Computed values

With r2SCAN+rVV10, we obtain for a free-standing (001) film of 2 cation layers cut from α-PbO2-type (Pbcn) GeO2 (indexed on a 4.3 × 5.3 × 4.8 Å cell, bare) (remark: not checked against measurements; the film left that phase as it relaxed, and what it became depends on the search; the k-mesh can miss a band edge) an ionisation energy (mean of both faces) of 8.64 eV, an electron affinity (mean of both faces) of 4.55 eV and a calculated band gap (counting any surface states) of 4.09 eV.